NbNi₇ (space group Fm3̄m); SevenNet-0 (machine-learned potential); GH 64.55 GPa; isotropic Young's modulus in the Voigt–Reuss–Hill (VRH) scheme 176.0 GPa; c11 260.2 GPa; c12 191.8 GPa; c44 98.59 GPa; Poisson's ratio (Voigt–Reuss–Hill average) 0.363